Computed values

Task: estimate the r2SCAN result for neutral interstitial He (He_{i}) in rhombohedral Y4Zn3In (R-3m) (supercell size: 32 atoms).
Answer: density of states within about 0.4 eV of the Fermi level 0.643 states/eV per atom

Task: estimate the r2SCAN result for tetragonal ordered Ta0.625Nb0.375 (P4/mmm).
Answer: lattice constant a 3.304 Å, lattice constant c 13.23 Å, density 13.61 g/cm³, mean distance to the nearest neighbour 2.857 Å and shortest distance between two atoms 2.856 Å

Q: What does HSE06 give for Mg on the Al site (Mg_{Al}) in orthorhombic In2AlSb3 (Cmc2_1) (1-in-4 replacement)?
A: The density of states within about 0.4 eV of the Fermi level is 0.253 states/eV per atom.

Q: What does r2SCAN give for the monoclinic Ca3Pd2Au7(1 0 0) surface (C2/m) (film thickness 13.5 Å)?
A: The surface energy is 1.0 J/m².

Q: What does HSE06 give for RhCo4Al5 (P4/mmm)?
A: The density of states within about 0.2 eV of the Fermi level is 0.227 states/eV per atom.

Task: estimate the r2SCAN result for rhombohedral CdAlAsSe (R3m).
Answer: lattice constant a 4.120 Å, lattice constant c 20.74 Å, density 4.793 g/cm³, mean distance to the nearest neighbour 2.482 Å and mean distance from Al to its 4 nearest neighbours 2.469 Å

Task: estimate the LDA result for a sheet of Nb3VTe8 (R-3m) (3 layers) (remark: not the ground state).
Answer: density of states within about 0.2 eV of the Fermi level 0.747 states/eV per atom, spin polarisation near the Fermi level -1.12 % and largest spin moment on one atom 1.166 μB

Q: What does r2SCAN+D3(BJ)-ATM give for a neutral Se-on-Sn antisite (Se_{Sn}) (site 3 of 3) in trigonal TaSn3S7Se (P3m1) (supercell size: 36 atoms)?
A: The density of states within about 0.4 eV of the Fermi level is 0.192 states/eV per atom.

Task: estimate the PBEsol result for the hexagonal Co3Zn(11-20) surface (P-6m2) (film thickness 7.5 Å).
Answer: density of states within about 0.2 eV of the Fermi level 0.943 states/eV per atom and largest spin moment on one atom 1.912 μB

Task: estimate the optB86b-vdW result for trigonal Ca2CdI6 (P-31m) (remark: doubtful).
Answer: mean electron mass 0.44 electron masses

Task: estimate the r2SCAN+rVV10 result for vanadium on the Ta site in monoclinic Mn2Ta2O7 (C2/m) (1-in-6 replacement) (remark: not the ground state).
Answer: substitution energy 1.3 eV

Q: What does HSE06 give for monoclinic Zn3CdGe2Pb2As8 (C2)?
A: The density of states within about 0.4 eV of the Fermi level is 0.076 states/eV per atom.

Q: What does r2SCAN give for TaW2Mo5 (P42/mmc)?
A: The volume is 16 Å³ per atom.

Q: What does PET-OMat-S (machine-learned potential) give for a neutral vacant Pd site (Va_{Pd}) in tetragonal LaPdMnGe2 (I-4m2) (25-atom supercell, referenced to the pure elements)?
A: The defect formation energy is 1.9 eV.

Task: estimate the PBEsol result for rhombohedral LaPd2Ga (R-3m).
Answer: elastic Debye temperature 234.6 K

Q: What does HSE06 give for Se on the B site (Se_{B}) in monoclinic Rh2NiInB (P2/m) (1-in-6 replacement)?
A: The density of states within about 0.4 eV of the Fermi level is 0.294 states/eV per atom.

Q: What does HSE06 give for the (100) surface of Sr2MnTeO6 (I4/m) (5.6 Å film) (remark: not the ground state)?
A: The calculated band gap is 2.3 eV.

Q: What does HSE06 give for hexagonal BaPt2Au3 (P6/mmm)?
A: The volume is 21 Å³ per atom.

Task: estimate the SG4 result for orthorhombic ordered Nb0.75Ta0.25 (Fmmm).
Answer: density of states within about 0.4 eV of the Fermi level 1.385 states/eV per atom

Q: What does HISS give for the (100) surface of V2AgO6 (P-1) (6.9 Å film)?
A: The calculated band gap is 2.4 eV.

Q: What does SCAN+rVV10 give for a neutral native Al interstitial (Al_{i}) in trigonal Ir2Al3 (P-3m1) (45-atom simulation cell, Al-rich chemical potentials) (remark: doubtful: it includes the strain energy of another functional's geometry)?
A: The defect formation energy is -1.4 eV.

Q: What does PET-MAD-S 1.6 (machine-learned potential) give for triclinic Sr2Ca3IrPd (P-1)?
A: The volume is 31 Å³ per atom.

Q: What does r2SCAN give for Au on the Co site (Au_{Co}) (11-fold site) in orthorhombic FeCo2Ge2 (Pmma) (1-in-12 replacement)?
A: The lattice constant a is 5.028 Å, the lattice constant b is 3.808 Å, the lattice constant c is 6.824 Å, the mean distance from the doped site to its 11 nearest neighbours is 2.626 Å and the change in volume per atom is 3.109 %.

Q: What does r2SCAN+rVV10 give for B on the Al site (B_{Al}) (site 2 of 3) in monoclinic ordered In0.5Al0.5N (Cm) (1-in-8 replacement) (remark: doubtful: the cell isn't fully relaxed)?
A: The substitution energy is 1.8 eV.